First-principles data

## Y3SnSb4 (Pm-3m)
r2SCAN results
remark: doubtful: the cell and its end members may not have kept one structure
ΔE_mix vs. Fm-3m SnSb and Fm-3m YSb: 69.27 meV/atom